Simulation summary

Task: estimate the r2SCAN (on a learned potential's structures, which DFT didn't relax again where its forces were small, with any size correction from that potential's own relaxations) result for cubic Y3InO6 (space group Ia-3) (ion: H, by: interstitial, directions: 1).
Answer: migration barrier for interstitial H along the easiest path 0.879 eV